First-principles data

Calculations on an ultrathin sheet of monoclinic TiSnSe2Te2 (Pm) (1 layer) with LDA yield a density of states within about 0.2 eV of the Fermi level of 0.285 states/eV per atom.

Calculations on an ultrathin sheet of trigonal ZrSeTe (P3m1) (1 layer) with PBE+SOC yield a density of states within about 0.2 eV of the Fermi level of 0.262 states/eV per atom.

Calculations on an ultrathin sheet of tetragonal PdAs2 (I4/mmm) (1 layer) with rev-vdW-DF2 (remark: doubtful) yield a density of states within about 0.2 eV of the Fermi level of 0.214 states/eV per atom.

With PBEsol, we obtain for the (010) monoclinic Pt2SSe3 surface (Cm) (7.4 Å film) a density of states within about 0.2 eV of the Fermi level of 0.605 states/eV per atom.

Calculations on trigonal Ni2In3 (P-3m1) with PBE+D2 yield a density of states within about 0.2 eV of the Fermi level of 0.357 states/eV per atom.

Calculations on tetragonal ZrAlC2 (P4/mmm) with WC yield a density of states within about 0.2 eV of the Fermi level of 0.598 states/eV per atom and a mean Fermi velocity of 4.504 10⁵ m/s.

With RPBE, we obtain for the (001) surface of FeTi2S4 (C2/m) (10.0 Å film) (remark: doubtful) a density of states within about 0.2 eV of the Fermi level of 0.496 states/eV per atom.

With optB88-vdW, we obtain for an ultrathin sheet of monoclinic WSTe (Pm) (2 layers) a density of states within about 0.2 eV of the Fermi level of 0.257 states/eV per atom.

Calculations on monoclinic Sn3S2 (P2_1/m) with rev-vdW-DF2 (remark: doubtful: the k-mesh, or the interpolation on it, may be too coarse) yield a density of states within about 0.2 eV of the Fermi level of 0.192 states/eV per atom.

With vdW-DF-C09, we obtain for an ultrathin sheet of monoclinic FeVS2Te2 (Cm) (2 layers) a density of states within about 0.2 eV of the Fermi level of 0.450 states/eV per atom, a spin polarisation near the Fermi level of -0.54 % and a largest spin moment on one atom of 1.699 μB.

With PBE, we obtain for a (100) slab of Z phase (NbCrN) (4.5 Å film) (remark: doubtful) a density of states within about 0.2 eV of the Fermi level of 0.853 states/eV per atom.

With r2SCAN, we obtain for the (010) orthorhombic HfZrTiN3 surface (Imm2) (4.5 Å film) (remark: doubtful) a density of states within about 0.2 eV of the Fermi level of 0.494 states/eV per atom.